With r2SCAN meta-GGA, we obtain for an O atom (bonded to 1 In, 1 Ga and 1 Zn; to 1 In, 1 Ga and 2 Zn without the defect; 3.36 Å from the defect) at interstitial H (charge -1; as a hydroxyl; nearest metals Ga at 2.5 Å, Zn at 2.6 Å, Zn at 2.7 Å, In at 2.7 Å and Zn at 2.8 Å) in amorphous InGaZnO4 (cooled at 270 K/ps) (remark: not checked against measurements; a learned potential made the glass; it may ionize in a larger cell; metals trap two of the electrons, and in HSE06 such forms are almost never as stable as charge +1; includes a lasting rearrangement of the glass; without the cell's charged background, about 0.2 eV higher per unit of positive charge; with the core hole its sign may differ) an initial-state O 1s core-level shift (CLS) from the mean O binding energy in the defect-free film of -0.26 eV and an initial-state contribution to the O 1s binding energy shift, referenced to the same atom with no defect present of -0.82 eV.